First-principles data

Crystal & Symmetry & Functional & E_f [eV/atom] \\
\hline
Lu6WO12 & R-3, #148 & DFT-r2SCAN & -3.60 \\